Computed values

Within r²SCAN+rVV10, trigonal Ag₂BaS₂(0001) on a rhombohedral gallium oxide (0001) substrate is found to have an interfacial work of separation of 1.00 J/m2, a shortest interatomic distance across the interface of 2.41 Å and an interface dipole of -1.35 eV.